DFT results

| compound | symmetry | theory | result |
|---|---|---|---|
| Mo$_{2}$InNaO$_{8}$ | No. 2 | r²SCAN | elastic stiffness constant C$_{24}$ -4.9 GPa; elastic stiffness constant C$_{25}$ -5.4 GPa; elastic stiffness constant C$_{26}$ -7.4 GPa; elastic stiffness constant C$_{34}$ -0.9 GPa; elastic stiffness constant C$_{35}$ 5.9 GPa; elastic stiffness constant C$_{36}$ -1.1 GPa |
| GeMoO$_{4}$ | No. 109 | r²SCAN+U | mean Bader atomic volume of germanium 6.3 Å3; mean Bader atomic volume of molybdenum 10.4 Å3; mean Bader atomic volume of oxygen 11.5 Å3 |
| InMnNaCl$_{6}$ | No. 102 | HSE06 | theoretical minimum direct energy gap 4.01 eV |
| KBa3NbO6 | R-3c | HSE06 | theoretical E$_{g}$ 4.76 eV |
| Ni$_{2}$SrRb$_{3}$F$_{9}$ | No. 164 | r²SCAN+U | energy above the convex hull 32 meV/atom; calculated density 4.48 g cm⁻³ |
| stannite CZTSe | - | r²SCAN | compression modulus 64 GPa |
| C28H34CoN4O12 | P-1 | HSE06 | theoretical E$_{g}$ 3.61 eV |
| Ag$_{2}$Cs$_{4}$AsP | No. 38 | HSE06 | theoretical minimum direct energy gap 1.61 eV; theoretical band gap including spin-orbit coupling 1.59 eV |